amorphous InGaZnO4 (cooled at 270 K/ps), In atom (with a share of the trapped electrons; neighbours O at 2.09, 2.13 and 2.36 Å; nearest metal In at 2.74 Å; 2.5 Å from the defect) at an O vacancy holding one H (charge -1; as H on metal; the missing O was bonded to 2 In and 2 Zn; nearest metals Zn at 1.9 Å, In at 2.0 Å, In at 2.5 Å, Zn at 2.8 Å and In at 3.5 Å); r²SCAN (remark: not checked against measurements; a learned potential made the glass; metals trap two of the electrons, and in HSE06 such forms are almost never as stable as charge +1; includes a lasting rearrangement of the glass; without the cell's charged background, about 0.2 eV higher per unit of positive charge; with the core hole its sign may differ); initial-state In 1s binding energy relative to the average for indium in the defect-free film 0.40 eV; In 1s BE shift (initial state only, same atom, defective minus pristine) -0.08 eV
glassy In2O3, In atom (with a share of the trapped electrons; neighbours O at 2.05, 2.20, 2.30 and 2.50 Å; nearest metal In at 2.90 Å; 3.86 Å from the defect) at interstitial H (charge -1; as a hydroxyl; nearest metals In at 2.7 Å, In at 2.9 Å, In at 2.9 Å, In at 3.0 Å and In at 3.2 Å); r²SCAN (remark: not checked against measurements; a learned potential made the glass; the structure isn't a minimum in HSE06; it may ionize in a larger cell; metals trap two of the electrons, and in HSE06 such forms are almost never as stable as charge +1; includes a lasting rearrangement of the glass; without the cell's charged background, about 0.2 eV higher per unit of positive charge; with the core hole its sign may differ); initial-state In 1s binding energy relative to the average for indium in the defect-free film 0.29 eV; In 1s BE shift (initial state only, same atom, defective minus pristine) 0.08 eV